Simulation summary

Formula; Space group; System; Method; ΔEf [eV]
orthorhombic Zr4PtGa3; Pmm2; neutral Ga self-interstitial, pure-element reservoirs, 32-atom supercell; DFT-PBEsol; 1.08